Simulation summary

## beta-Si3N4 (0001) (clean surface), N atom (in C11H22HfN3; bonded to 2 C and Hf, and to Si of the surface; one of 2 alike) of reacted HfCp(NMe2)3 (split into C11H22HfN3 (on N and Si) and H (on N)), adsorption density 0.67 nm⁻²
HSE06 ΔSCF on r2SCAN+rVV10 geometries results
remark: its lab check passed, but had no case like this; the surface is metastable, as it has a lower form; other products may be lower
binding energy Eb of the nitrogen 1s level with respect to the vacuum level of the surface without adsorbates (calibrated to one measured line): 404.69 eV
N 1s binding energy shift relative to the substrate peak: 2.03 eV

## NH-terminated TiN(111) (1 ML of NH on the sites of the next N layer), N atom (in C6H18N3Ti; bonded to 2 H and Ti) of the adsorbed product of the step N-Ti(NEtMe)3* + NH3 → N-Ti(NH2)(NEtMe)2* + HNEtMe (earlier: Ti(NEtMe)4 binds at N-H and loses NEtMe as HNEtMe), adsorption density 1.08 nm⁻²
RPBE ΔSCF on r2SCAN+rVV10 geometries results
remark: its lab check passed, but had no case like this; an idealized termination; the product may have lower forms; the hole is probably overscreened in this small cell
BE(N 1s) relative to the Fermi edge with single-line experimental calibration: 397.58 eV
N 1s binding energy shift relative to the substrate peak: 0.36 eV